DFT results

Compound	Symmetry	Case	Functional	Remark	Result
tetragonal SrMg2PtGe(1 0 0) surface	#107	t_film = 8.8 Å	SG4	-	vacuum work function 3.42 eV
rhombohedral CuAl4(10-11) surface	#166	t_film = 7.3 Å	LDA	-	vacuum work function 4.31 eV
Sc3NiAl5	P-62m	(10-10) surface, 5.8 Å film	GGA-PBEsol	-	surface energy 1.65 J/m^2
triclinic GaAl2N2As	#1	neutral Al on the As site (Al_As) (site 2 of 2), 24-atom host supercell	r²SCAN	-	density of states N(E) averaged over approximately E_F ± 0.4 eV 0.097 states/eV per atom
monoclinic Ba3SrPt4Te4	#12	-	PET-MAD-S 1.6+D3(BJ) (machine-learned potential)	-	bulk elastic modulus 65 GPa
monoclinic Sn5Se6	#12	-	LDA	doubtful: it includes the strain energy of another functional's geometry	formation enthalpy -0.41 eV atom⁻¹
tetragonal AgIn3As2Te2	#115	Sn on the In site (Sn_In) (next to 2 As and 2 Te), substitution level 1/12	r²SCAN	doubtful	net spin magnetisation per cell 0.250 μB; largest local spin magnetic moment μ_spin 0.034 μB
Hf4Zr4C7N	Cm	neutral C vacancy (site 3 of 7), 48-atom cell	r²SCAN	-	mean outward displacement of first-shell atoms from the defect site 0.107 Å; largest displacement of a host atom 0.126 Å
4H-silver	#194	substitutional Li atom (Li_Ag) (site 2 of 2), substitution level 1/36	GGA-PBEsol	-	substitutional energy -0.56 eV
cubic MoFe4Pt	#216	neutral Fe on the Pt site (Fe_Pt), 24-atom cell, μ_i = μ_i(pure element)	optB86b-vdW	doubtful: it includes the strain energy of another functional's geometry	E_f 1.22 eV
monoclinic CsRbK2Pt2Te4	#5	-	MACE-MPA-0 (machine-learned potential)	-	mean atomic volume 36.2 Å^3/atom
tetragonal SrRhZn(1 0 0) surface	#129	t_film = 9.0 Å	GGA-PBEsol	-	vacuum work function 3.18 eV